DFT results

When SnHfO3 (R3m) is calculated with PBEsol (remark: without LO-TO splitting), the highest zone-center phonon is 595 cm⁻¹.
We ran PBEsol on Th3P4-type titanium(IV) nitride (remark: without LO-TO splitting) and found that its highest zone-center phonon is 696 cm⁻¹.